r2SCAN with half a core hole predicts that an O atom (neighbours Zn at 1.89 Å (which has 4 O), Zn at 1.95 Å (4 O), Zn at 1.97 Å (4 O), Zn at 2.07 Å (4 O); 3.86 Å from the defect) at an O vacancy (charge 0; the missing O was bonded to 2 In and 2 Zn; nearest metals In at 1.5 Å, Zn at 2.0 Å, In at 2.5 Å, Zn at 2.5 Å and Zn at 3.3 Å) in amorphous indium zinc oxide with an atomic In:Zn ratio of 1:5 (1 eV broadening, energy scale calibrated to ZnO's measured peak) (remark: such values missed their lab check; a learned potential made the glass; includes a lasting rearrangement of the glass) has an oxygen K-edge photoabsorption onset (defined by σ reaching 0.25 Mb) of 531.75 eV, a normalized first moment of the O K-edge XAS spectrum over 528–548 eV of 538.86 eV, an O K-edge XAS peak position (1st of 3 peaks) of 538.1 eV, an energy of the 2nd of 3 peaks in the O K-edge XANES of 541.5 eV and an O K-edge photoabsorption peak location (no. 3 of 3) of 546.0 eV. r2SCAN with half a core hole gives an O atom (neighbours Ga at 1.93 Å (which has 4 O), Ga at 1.97 Å (4 O), Zn at 2.05 Å (4 O), Ga at 2.08 Å (4 O); 2.69 Å from the defect) at an O vacancy (charge +2; the missing O was bonded to 2 Ga and 2 Zn; nearest metals Ga at 2.1 Å, Zn at 2.4 Å, Zn at 2.8 Å, Ga at 3.0 Å and Zn at 3.4 Å) in amorphous gallium zinc oxide with an atomic Ga:Zn ratio of 1:2 (1 eV broadening, energy scale calibrated to ZnO's measured peak) (remark: such values missed their lab check; a learned potential made the glass; includes a lasting rearrangement of the glass) an oxygen K-edge photoabsorption onset (defined by σ reaching 0.25 Mb) of 533.07 eV, a normalized first moment of the O K-edge XAS spectrum over 528–548 eV of 538.91 eV, an O K-edge XAS peak position (1st of 3 peaks) of 535.0 eV, an energy of the 2nd of 3 peaks in the O K-edge XANES of 537.4 eV and an O K-edge photoabsorption peak location (no. 3 of 3) of 545.5 eV.